First-principles data

| Crystal | Symmetry | Functional | Absorption threshold for vertical transitions at α = 1 μm⁻¹ [eV] | Computed absorption onset relative to the band gap [eV] | Absorption threshold for vertical transitions at α = 10 μm⁻¹ [eV] | α$_{direct}$ at λ = 589 nm [per μm] | Ideal solar cell efficiency η (thickness L = 0.5 μm, direct absorption) [%] |
|---|---|---|---|---|---|---|---|
| Y3AsO6 | Cmc21 | r²SCAN shifted to the HSE06 gap | 4.31 | 0.20 | 4.33 | 0.00 | 0.0 |